{"formula": "a-InGaZnO4 (cooling rate 270 K/ps)", "case": "O atom (neighbours Zn at 1.96 Å (which has 4 O), In at 2.03 Å (5 O), In at 2.13 Å (6 O)), defect-free quenched configuration #6, spectral broadening 1 eV, measured ZnO peak used as the energy calibration standard", "xc": "LAK with a full core hole on r2SCAN geometries", "remark": "not checked against measurements; a learned potential made the glass", "oxygen K-edge photoabsorption cross section at peak 1 of 3 [Mb]": 0.65, "X-ray absorption cross-section σ at the 2nd of 3 O K-edge peaks [Mb]": 0.73, "σ_abs at the 3rd of 3 O K-edge peaks [Mb]": 0.88}